r2SCAN+rVV10 predicts that Al3PAs2 (C2) has a mean atomic volume of 22 Å³/atom.